First-principles data

Sc2AgAu (No. 123)
functional: r2SCAN
width of the hyperbolic frequency range: 0.00 eV
mean ε2 over 800–2500 nm (interband only, no Drude term): 16

Ba3LaMn2O8 (No. 38)
functional: r2SCAN+U
net magnetization: 0.40 T
spin polarization at EF: 100 %